Crystal & Symmetry & Functional & Average net Bader charge per Hf atom [e] & Average net Bader charge per Zr atom [e] & Average net Bader charge per Ru atom [e] \\
\hline
Ru$_3$ZrHf$_2$ & P4/mmm & DFT (r2SCAN) & 1.58 & 1.56 & -1.57 \\